Zn$_{11}$GaSn (space group C2/m, monoclinic) / r2SCAN / V$_{zz}$(Ga): 2.22 ×10²¹ V/m² / asymmetry parameter η of the Ga EFG tensor: 0.40 / Ga NQCC (absolute value): 9.19 MHz / highest NQR transition frequency for Ga: 4.71 MHz / V$_{zz}$(Sn): 1.24 ×10²¹ V/m² / asymmetry parameter η of the Sn EFG tensor: 0.41
SrCa2F6 (space group I4/mmm) / r²SCAN with spin–orbit coupling / spin splitting of the valence band: 0.00 meV / coefficient α of the SOC-induced valence-band spin splitting: 0.00 eV Å / energy separation of the spin-split conduction bands: 0.00 meV / linear spin-splitting coefficient of the conduction band: 0.00 eV Å
U$_{3}$Si$_{2}$C$_{2}$ (space group I4/mmm, tetragonal) / r2SCAN / avg. Im ε$_{inter}$ for λ from 800 to 2500 nm: 32
Fr$_{3}$NaMn$_{2}$Cl$_{8}$ (space group P-3m1, trigonal) / r²SCAN+U+rVV10 / E_above_hull: 46 meV per atom / crystallographic density D$_{x}$: 3.97 g/cc / DFT+SOC formation energy: -1.966 eV atom⁻¹